Computed values

PBE+D3(BJ) predicts that Ca₂Cu₆P₅ [I4/mmm] (+2% biaxial strain parallel to (001)) has a density of states within about 0.4 eV of the Fermi energy of 0.204 states/eV per atom. LAK gives ZrCo₆Ge₃Si₃ [P-6m2] a density of states within about 0.4 eV of the Fermi energy of 0.504 states/eV per atom.